Simulation summary

Formula & Space group & System & Functional & Remark & Result \\
\hline
SnPtS$_2$Te$_2$ & P2/m & -3.6% uniaxial strain along [100], other dimensions held & r²SCAN+rVV10+SOC & - & density of states within about 0.2 eV of the Fermi level 0.103 states/eV per atom; energy relative to the unstrained cell 3.085 meV/atom; uniaxial stress, positive in tension -1.058 GPa \\
SrPbCdO$_2$ICl & Cm & on the lattice of CaPbCdO2ICl & r²SCAN & without LO-TO splitting & highest zone-center phonon frequency 491 cm⁻¹ \\
Fe$_6$ZnGe & P4/mmm & -0.8% biaxial strain in the (001) plane & AM05 & - & net magnetic moment 1.76 μB per atom \\
chalcopyrite ZnSnP2 & I-42d & -3% uniaxial strain along [110] & PET-OMat-S (machine-learned potential) & - & energy relative to the unstrained cell 7.109 meV/atom; uniaxial stress, positive in tension -3.294 GPa \\
MoP$_2$ & C2/m & - & WC & - & formation energy -0.59 eV per atom \\
IrRhZnAl & F$\bar{4}$3m & - & optB88-vdW & - & lowest optical phonon at the zone centre (negative if imaginary) 166.6 cm⁻¹ \\
ordered In$_{0.2}$Al$_{0.8}$Sb$_{0.2}$P$_{0.8}$ & Cm & - & HSE & - & volume 23.0 Å³ per atom \\
Cd2GeSiBi4 & I-4 & - & PET-MAD-S 1.6 (machine-learned potential) & without LO-TO splitting & highest zone-center phonon frequency 286 cm⁻¹ \\
CuInSn & F$\bar{4}$3m & - & r²SCAN & without LO-TO splitting & highest zone-center phonon frequency 147 cm⁻¹ \\
Rb$_2$ThCl$_4$IBr & Cm & - & r²SCAN & - & lowest optical phonon at the zone centre (negative if imaginary) 21.88 cm⁻¹ \\
KHBr$_2$ & I4/mcm & - & r²SCAN+D3(BJ) & - & mean electron effective mass 0.35 electron masses \\
Ga$_4$N$_3$P & Cm & - & GGA-PBEsol & without LO-TO splitting & highest zone-center phonon frequency 584 cm⁻¹ \\
CaAuGaAl$_2$ & I4mm & - & HSE & - & formation energy -0.58 eV per atom \\
InGa4As4Sb & R3m & - & PET-OMAD-S (machine-learned potential) & - & shear modulus (Hill average) 28.45 GPa; Young's modulus (Hill average) 72.94 GPa; elastic constant C11 94.37 GPa; elastic constant C12 36.63 GPa; elastic constant C13 30.91 GPa; elastic constant C33 117.0 GPa \\
InAl$_2$AsSb$_2$ & P3m1 & - & BEEF-vdW & without LO-TO splitting & highest zone-center phonon frequency 316 cm⁻¹ \\
GaBNAs & Amm2 & - & AK13 & - & hole mass (harmonic mean over directions) 0.338 m_e \\